GGA-PBEsol run on Nb5VCr2 in C2 finished: density = 8.341 g/cm³, mean distance to the nearest neighbour = 2.614 Å, lattice constant a = 5.385 Å, lattice constant b = 8.863 Å, lattice constant c = 5.509 Å, β of the conventional cell = 110.3 °
HSE run on Al3 Ga1 Ge2 W3 in C2, (001) facet, 13.3 Å film finished: work function = 4.45 eV
GGA-PBEsol run on Al2 Ni2 Pt1 Ru1 in P4mm, neutral Al-on-Ni antisite defect (Al_Ni) (13-fold site), 24-atom cell, from the pure elements finished: formation energy = -0.37 eV
HSE run on ordered Cd0.75Zn0.25S0.5Se0.5 in Amm2, neutral missing S atom (V_S) (4-fold site), 32-atom cell, from the pure elements (remark: doubtful: it includes the strain energy of another functional's geometry) finished: formation energy = 1.34 eV